Substitutional beryllium in cubic diamond (carbon) was studied in HSE, where its distance from the Be atom to its nearest neighbour, C (charge -2) equals 1.64 Å and its displacement of the Be atom from the lattice site (charge -2) equals 0.00 Å.